ordered AgCl0.5Br0.5(110) (space group I-42d), film 10.6 angstroms in thickness | HSEsol | computed direct gap Eg,dir 2.731 eV
Mg8Pd2Sn3(100) (space group Cmmm), film 4.3 angstroms in thickness | r2SCAN+rVV10 | D(E) averaged from about 0.2 eV below to about 0.2 eV above EF 0.305 states/eV per atom